Calculated properties

r²SCAN+U run on Ba2VF6 [P2_1/c] finished: nearest neighbours (V–F) = 2.06 Å, nearest neighbours (Ba–F) = 2.64 Å
r²SCAN+rVV10 run on BaSrZn2 [R3m] finished: nearest neighbours (Zn–Zn) = 2.63 Å, nearest neighbours (Sr–Zn) = 3.28 Å, nearest neighbours (Ba–Zn) = 3.41 Å
r²SCAN+rVV10 run on Nb3Te4 [P6_3/m] finished: nearest neighbours (Nb–Te) = 2.78 Å
r²SCAN+rVV10 run on BaAl [R-3m] finished: nearest neighbours (Al–Al) = 2.64 Å, nearest neighbours (Ba–Al) = 3.59 Å